Computed values

1. Br-terminated Si(100)-(2×1) (one Br per dimer atom), etch step (*Si)2(*SiBr)SiBr + MeOH(g) → (*Si)2(*SiBr)Si(OCH3) + HBr(g) (MeOH replacing Br), simulation cell of 1.18 nm²: r²SCAN+rVV10 new Si-O bond length in the product 1.63 Å
2. α-cristobalite SiO2(101) with 4.9 single silanols per nm², reaction O-H* + SiMe3(NHSiMe3) + H2O → O-SiMe3* + SiMe3(NH2) + H2O (first ligand exchange), 1.63 nm² cell: r²SCAN+rVV10 new Si-O bond length in the product 1.67 Å
3. amorphous InGaZnO4 with 6.9 OH per nm², reaction O-H* + SiH2Cl2 → O-SiH2Cl* + HCl (first ligand exchange), 1.16 nm² cell: r²SCAN+rVV10 (remark: one patch of a glass that a learned potential made) new Si-O bond length in the product 1.60 Å